Calculations on the reaction [C4H9S]* + SiH2(NEt2)2 → NEt2* + [C4H9S]SiH2(NEt2) (SiH2(NEt2)2 = bis(diethylamino)silane) at a full inhibitor layer of butanethiol (bound by BuSH → C4H9S* + ½ H2; 5.9 per nm²) on bare (110) face of molybdenum (1.54 nm² cell, gas at 10 Pa) with transition-state theory on optB88-vdW//r2SCAN+rVV10 (remark: not checked against measurements; a structure isn't fully relaxed; from a constrained structure, not a true saddle; with estimated vibrations) yield a log10 of the rate constant from the adsorbed state in s⁻¹ at 250 °C of -59.2.
With transition-state theory on HSE06-D3(BJ)//r2SCAN+rVV10, we obtain for the reaction MoCl5 → MoCl4* + Cl* at a full inhibitor layer of butanethiol (bound by BuSH + OH* → C4H9S* + H2O; 2.7 per nm²), less one molecule per cell, on amorphous TiO2 with 4.1 OH per nm² (1.46 nm² cell, gas at 10 Pa) (remark: not checked against measurements; from a constrained structure, not a true saddle; one patch of a glass that a learned potential made; the top may be a constrained point on the way into the layer; with estimated vibrations) a log10 of the rate constant from the adsorbed state in s⁻¹ at 400 °C of 3.5.
With transition-state theory on HSE06-D3(BJ)//r2SCAN+rVV10, we obtain for the reaction O-[C4H12NSi]* + HfCp(OMe)3 → O-Hf(C5H5)(OMe)2* + [C4H12NSi]OMe (HfCp(OMe)3 = (cyclopentadienyl)trimethoxohafnium) at a full inhibitor layer of bis(dimethylamino)dimethylsilane (bound by SiMe2(NMe2)2 + H* → SiC4H12N* + C2H7N; 1.7 per nm²), less one molecule per cell, on a-HfO2 with a surface OH coverage of 6.7 per nm² (1.19 nm² cell, gas at 10 Pa) (remark: not checked against measurements; one patch of a glass that a learned potential made; with estimated vibrations) a log10 of the rate constant from the adsorbed state in s⁻¹ at 250 °C of -7.0.
With transition-state theory on ωB97M-V//r2SCAN+rVV10, we obtain for the reaction [C11H19O2]* + Hf(NMe2)4 → NMe2* + [C11H19O2]Hf(NMe2)3* (Hf(NMe2)4 = tetrakis(dimethylamido)hafnium) at a full inhibitor layer of 2,2,6,6-tetramethyl-3,5-heptanedione (enol) (bound by Hthd + OH* → C11H19O2* + H2O; 1.4 per nm²), less one molecule per cell, on a-SiO2 with a surface OH coverage of 4.1 per nm² (1.45 nm² cell, gas at 10 Pa) (remark: not checked against measurements; from a constrained structure, not a true saddle; one patch of a glass that a learned potential made; the slab has a lower form; with estimated vibrations) a log10 of the rate constant from the adsorbed state in s⁻¹ at 250 °C of -5.7.